Calculated properties

[HSE] diamond-cubic germanium, sulfur at a substitutional site complexed with aluminum at a substitutional site, at the measured lattice, charge 0, spin 1/2, about C3v symmetry, nucleus: Ge with 4 Ge at 2.45 Å, 6.1 Å from the atom with the most spin, mean of 6 alike (remark: the cell is far too small for this state; sensitive to the k-mesh; the isotropic part lacks core polarization): principal HFCC A(⁷³Ge), smallest in magnitude = -16.1 MHz, intermediate-magnitude principal value of the ⁷³Ge hyperfine tensor = -16.4 MHz, largest-magnitude principal value of the ⁷³Ge hyperfine tensor = -17.5 MHz